First-principles data

* polar orthorhombic (Pca2_1) ZrO2, Y on 6.25% of cation sites, compensating O vacancies on 1.56% of O sites, uncompensated O vacancies on 1.56% of O sites, stress-free, one quasi-random Zr30Y2O62 cell, single domain, axis 1 the long one and 3 along the polarization as counted from fluorite: r²SCAN (remark: not checked against measurements) piezoelectric constant d33 -2.3 pm/V, piezoelectric constant d31 -1.6 pm/V, piezoelectric constant d32 -2.9 pm/V, piezoelectric constant d15 -2.2 pm/V, piezoelectric constant d24 9.7 pm/V, piezoelectric constant d33,f of a clamped film (along c) -3.75 pm/V
* polar o-HfO2 co-doped on the cation sublattice with In (12.5%) and Nb (12.5%), stress-free, one quasi-random Hf24In4Nb4O64 cell, single domain, axis 1 the long one and 3 along the polarization as counted from fluorite: HSE06 (remark: not checked against measurements) piezoelectric constant d33 -2.3 pm/V, piezoelectric constant d31 -11.5 pm/V, piezoelectric constant d32 -1.0 pm/V, piezoelectric constant d15 -7.4 pm/V, piezoelectric constant d24 5.8 pm/V, piezoelectric constant d33,f of a clamped film (along c) -4.51 pm/V
* lanthanum-doped Hf0.5Zr0.5O2 in the polar Pca2_1 phase, La on 6.25% of cation sites with compensating V_O on 1.56% of O sites, stress-free, one quasi-random Hf15Zr15La2O63 cell, single domain, axis 1 the long one and 3 along the polarization as counted from fluorite: r2SCAN+rVV10 (remark: not checked against measurements) piezoelectric constant d33 -2.6 pm/V, piezoelectric constant d31 -2.5 pm/V, piezoelectric constant d32 -3.0 pm/V, piezoelectric constant d15 -3.6 pm/V, piezoelectric constant d24 7.2 pm/V, piezoelectric constant d33,f of a clamped film (along c) -4.36 pm/V
* orthorhombic Pca2_1 ZrO2 with Al and Gd on 3.12% and 3.12% of the cation sites and compensating V_O on 1.56% of the O sites, stress-free, one quasi-random Zr30AlGdO63 cell, single domain, axis 1 the long one and 3 along the polarization as counted from fluorite: r2SCAN+rVV10 (remark: not checked against measurements) piezoelectric constant d33 -2.8 pm/V, piezoelectric constant d31 -3.1 pm/V, piezoelectric constant d32 -2.8 pm/V, piezoelectric constant d15 -2.7 pm/V, piezoelectric constant d24 10.7 pm/V, piezoelectric constant d33,f of a clamped film (along c) -4.56 pm/V
* polar o-ZrO2 co-doped on the cation sublattice with Ga (3.12%) and Ta (3.12%), stress-free, one quasi-random Zr30GaTaO64 cell, single domain, axis 1 the long one and 3 along the polarization as counted from fluorite: PBEsol (remark: not checked against measurements) piezoelectric constant d33 -2.5 pm/V, piezoelectric constant d31 -3.7 pm/V, piezoelectric constant d32 -3.1 pm/V, piezoelectric constant d15 -4.0 pm/V, piezoelectric constant d24 10.7 pm/V, piezoelectric constant d33,f of a clamped film (along c) -4.58 pm/V
* polar o-HfO2 co-doped on the cation sublattice with Lu (12.5%) and Ta (12.5%), stress-free, one quasi-random Hf24Lu4Ta4O64 cell, single domain, axis 1 the long one and 3 along the polarization as counted from fluorite: r²SCAN (remark: not checked against measurements) piezoelectric constant d33 -1.6 pm/V, piezoelectric constant d31 -4.9 pm/V, piezoelectric constant d32 -1.6 pm/V, piezoelectric constant d15 -3.9 pm/V, piezoelectric constant d24 7.3 pm/V, piezoelectric constant d33,f of a clamped film (along c) -3.41 pm/V
* orthorhombic Pca2_1 HfO2 with Al and Ce on 6.25% and 3.12% of the cation sites and compensating V_O on 1.56% of the O sites, stress-free, one quasi-random Hf29Al2CeO63 cell, single domain, axis 1 the long one and 3 along the polarization as counted from fluorite: r²SCAN (remark: not checked against measurements) piezoelectric constant d33 -2.2 pm/V, piezoelectric constant d31 -3.9 pm/V, piezoelectric constant d32 -1.5 pm/V, piezoelectric constant d15 -3.4 pm/V, piezoelectric constant d24 8.0 pm/V, piezoelectric constant d33,f of a clamped film (along c) -3.66 pm/V
* wurtzite AlN with Zn on 25% of the cation sites and Si on 25% of the cation sites, stress-free, one quasi-random Al24Zn12Si12N48 cell, single domain: LDA (remark: the same calculation in r2SCAN+rVV10 missed its lab check) piezoelectric constant d33 4.2 pm/V, piezoelectric constant d31 -1.9 pm/V, piezoelectric constant d15 -3.5 pm/V, piezoelectric constant d33,f of a clamped film (along c) 3.04 pm/V
* polar orthorhombic (Pca21) ZrO2 with Al on 18.8% of the cation sites and compensating vacancies on 4.69% of the O sites, stress-free, one quasi-random Zr26Al6O61 cell, single domain, axis 1 the long one and 3 along the polarization as counted from fluorite: LDA (remark: not checked against measurements; the polar phase is strongly distorted; functionals disagree widely) piezoelectric constant d33 -1.1 pm/V, piezoelectric constant d33,f of a clamped film (along c) -1.26 pm/V
* Zn-substituted wurtzite Al0.75Sc0.25N, 18.8% on cation sites, with 6.25% of N sites vacant to compensate, stress-free, one quasi-random Al27Sc12Zn9N45 cell, single domain: r2SCAN+rVV10 (remark: this method missed its lab check) piezoelectric constant d33 20.5 pm/V, piezoelectric constant d31 -7.2 pm/V, piezoelectric constant d15 -2.7 pm/V, piezoelectric constant d33,f of a clamped film (along c) 11.87 pm/V
* hexagonal wurtzite Zn0.67Mg0.33O with 6.25% oxygen deficiency in the form of uncompensated vacancies, stress-free, one quasi-random Zn32Mg16O45 cell, single domain: r²SCAN (remark: the same calculation in r2SCAN+rVV10 missed its lab check) piezoelectric constant d33 13.3 pm/V, piezoelectric constant d31 -5.8 pm/V, piezoelectric constant d15 -7.7 pm/V, piezoelectric constant d33,f of a clamped film (along c) 7.28 pm/V
* wurtzite AlN with Mg on 12.5% of the cation sites and Zr on 12.5% of the cation sites, with the dopants confined to every second basal plane, stress-free, Al36Mg6Zr6N48 cell, single domain: PBEsol (remark: the same calculation in r2SCAN+rVV10 missed its lab check) piezoelectric constant d33 11.0 pm/V, piezoelectric constant d31 -4.4 pm/V, piezoelectric constant d15 -4.5 pm/V, piezoelectric constant d33,f of a clamped film (along c) 7.17 pm/V